DFT results

Ti2Nb2In in C2/m by r2SCAN meta-GGA => interband part of Im ε(ω) at a photon energy of 3 eV 18, interband part of Im ε(ω) at a photon energy of 5 eV 11
Ti5Ir4Ga in P4/mmm, 193Ir Mössbauer spectroscopy by r2SCAN meta-GGA => site-averaged isomer shift δIS (rel. to Ir metal) 1.47 mm/s